Calculated properties

With r2SCAN, we obtain for HfZr5C3O2 (Cm, No. 8) a bulk modulus of 194 GPa.
With MACE-MPA-0 (machine-learned potential), we obtain for ordered MgZr0.75Ti0.25O3 (P-1, No. 2) a bulk modulus of 166 GPa.
With PBEsol, we obtain for BaSr2Cu (R-3m, No. 166) a bulk modulus of 13 GPa.
Calculations on ordered Ta0.5Nb0.5Mo (Cmm2, No. 35) with MACE-MPA-0 (machine-learned potential) yield a bulk modulus of 260 GPa.
With r2SCAN, we obtain for Cs2GeBr3Cl2I (Cm, No. 8) a bulk modulus of 11 GPa.
With PET-OMat-S (machine-learned potential), we obtain for ordered Cs0.5Rb1.5PtBi2 (Amm2, No. 38) a bulk modulus of 14 GPa.
Calculations on Hf2NbGe (P4/mmm, No. 123) with PBEsol yield a bulk modulus of 141 GPa.
Calculations on ZrNb2CN2 (P-3m1, No. 164) with PET-OMat-S (machine-learned potential) yield a bulk modulus of 246 GPa.
With PBEsol, we obtain for V12AlSn3 (Fm-3, No. 202) a bulk modulus of 172 GPa.
Calculations on CuAl2AsSe2 (I-4m2) with PBEsol yield a bulk modulus of 73 GPa.
Calculations on ilmenite-type magnesium metastannate (R-3, No. 148) with PBEsol yield a bulk modulus of 152 GPa.
Calculations on AgGaP2S6 (C2) with PET-OMat-S+D3(BJ) (machine-learned potential) yield a bulk modulus of 31 GPa.
Calculations on Zr5Se3S (Cm, No. 8) with MACE-MPA-0 (machine-learned potential) yield a bulk modulus of 82 GPa.
Calculations on Ti4C2SnPb (P2/m, No. 10) with PET-MAD-S 1.6 (machine-learned potential) yield a bulk modulus of 116 GPa.
With SevenNet-l3i5 (machine-learned potential), we obtain for CsNaHgF6 (P312) (remark: doubtful: the cell is unstable against strain in DFT) a bulk modulus of 14 GPa.
Calculations on InGaAl3As5 (Cm) with PBEsol yield a bulk modulus of 68 GPa.
Calculations on RbSbTe2 (R3m, No. 160) with PBEsol yield a bulk modulus of 28 GPa.
Calculations on TlAsTe2 (R3m) with PET-OMat-S (machine-learned potential) yield a bulk modulus of 32 GPa.
Calculations on Cs3Al2GaBi3H3 (R3, No. 146) with SevenNet-l3i5 (machine-learned potential) yield a bulk modulus of 12 GPa.
Calculations on Cd4ZnSTeSe3 (C2) with PET-MAD-S 1.6 (machine-learned potential) yield a bulk modulus of 50 GPa.
With PBEsol, we obtain for VPd2Cu (P4/mmm) a bulk modulus of 200 GPa.
Calculations on Li2YLuF8 (I-4, No. 82) with PBEsol yield a bulk modulus of 88 GPa.
Calculations on Ca2Al2SiGeO8F2 (C2) with HSE06 yield a bulk modulus of 129 GPa.
With PET-OMAD-S (machine-learned potential), we obtain for RbCdBiBrCl5 (P1) a bulk modulus of 13 GPa.